We ran sX-LDA on InZnPtBa in R3m and found that its calculated VBM–CBM gap is 0.00 eV.